According to PBE, β-MoGe2 has a density of 8.68 g/cm³, an energy above competing phases of -73 meV/atom, a cohesive energy of 4.73 eV/atom and a states at Fermi level of 0.24 per eV per atom. In experiments on it, the density is 8.91 g/cm³ (β, MoSi2 type, X-ray). At the PBE level, the Pd3Cu overlayer on Pd(111) shows a d-band centre of -1.76 eV, a lowest exchange energy with the second layer of -0.19 eV, a height of OH above the scaling line of -0.03 eV and an overpotential of oxygen reduction of 1.19 V. According to RPBE, the (101) surface of BaLaGe (space group Pnma) has an adsorption energy of N by RPBE of -1.06 eV. At the r2SCAN+rVV10 level, Cd4In3Ga5S16 (space group P-4) shows a magnetic moment of 0.00 μB/atom.